Simulation summary

crystal; functional; remark; result
non-crystalline germanium-tellurium-sulfur (23 at.% Ge, 27 at.% Te and 50 at.% S); r2SCAN with HSE06's shift; "a learned potential made the glass; this method failed a lab check: Tauc gap, between like materials"; calculated Eg (Tauc) 1.22 eV
amorphous As26Ge18S56; r2SCAN+rVV10; a learned potential made the glass; "mass density 3.043 g/cm3; modulus of elasticity in tension 16.5 GPa; average coordination number Z 2.62; average bond length 2.287 Å; energy of formation ΔEf -0.158 eV/atom"
non-crystalline germanium-silicon-selenium (29 at.% Ge, 15 at.% Si and 56 at.% Se); a learned potential; -; "mass density 4.006 g/cm3; atomic number density 34.71 atoms/nm³; MCN 2.871"
non-crystalline Si30.1Mg7.5O51.8N10.6; DFT-r2SCAN; a learned potential made the glass; static relative permittivity 5.73
non-crystalline molybdenum-tungsten-cobalt-boron (38 at.% Mo, 12 at.% W, 10 at.% Co and 40 at.% B); DFT-r2SCAN; a learned potential made the glass; "mass density 10.07 g/cm3; average coordination number Z 11.3; average bond length 2.518 Å; energy of formation ΔEf -0.0714 eV/atom"
non-crystalline phosphorus-tellurium-selenium (5 at.% P, 49 at.% Te and 46 at.% Se); r2SCAN with HSE06's shift; "a learned potential made the glass; this method failed a lab check: Tauc gap, between like materials"; calculated Eg (Tauc) 0.658 eV
non-crystalline Zn-Ga-In-Ge-O (cation ratio Zn:Ga:In:Ge = 28:26:26:20); r2SCAN with HSE06's shift; a learned potential made the glass; refractive index at 633 nm 1.949
amorphous cobalt-iron-tantalum-boron (61 at.% Co, 18 at.% Fe, 8 at.% Ta and 13 at.% B); DFT-r2SCAN; a learned potential made the glass; "mass density 9.410 g/cm3; average coordination number Z 12.3; average bond length 2.497 Å; energy of formation ΔEf 0.0320 eV/atom"
non-crystalline Si-B-P-O (cation ratio Si:B:P = 51:34:15); r2SCAN+rVV10; a learned potential made the glass; "mass density 2.224 g/cm3; modulus of elasticity in tension 48.8 GPa; average coordination number of the cations 3.69; average bond length 1.537 Å; energy of formation ΔEf -2.71 eV/atom"
amorphous cobalt-iron-boron (42 at.% Co, 42 at.% Fe and 16 at.% B); DFT-r2SCAN; a learned potential made the glass; "mass density 7.908 g/cm3; average coordination number Z 12.3; average bond length 2.464 Å; energy of formation ΔEf 0.0212 eV/atom"
amorphous Ge34Si19Ga7S40; DFT-HSE06; a learned potential made the glass; calculated bandgap energy with band tails omitted 1.86 eV
non-crystalline B0.36C0.28N0.36:H (50 at.% H, 2.080 g/cc); DFT-r2SCAN; a learned potential made the glass; static relative permittivity 5.39
amorphous Ag24Ge19S57; r2SCAN+rVV10; a learned potential made the glass; "mass density 4.348 g/cm3; modulus of elasticity in tension 32.5 GPa; average coordination number Z 3.61; average bond length 2.456 Å; energy of formation ΔEf -0.179 eV/atom"
amorphous Ge20P10Se40Te30; r2SCAN with HSE06's shift; a learned potential made the glass; refractive index at 1550 nm 3.108
amorphous iron-cobalt-boron-carbon (80 at.% Fe, 5 at.% Co, 10 at.% B and 5 at.% C); DFT-r2SCAN; a learned potential made the glass; "mass density 7.496 g/cm3; average coordination number Z 12.2; average bond length 2.501 Å; energy of formation ΔEf 0.0988 eV/atom"
non-crystalline GaAs4Se5; DFT-HSE06; a learned potential made the glass; calculated bandgap energy with band tails omitted 2.00 eV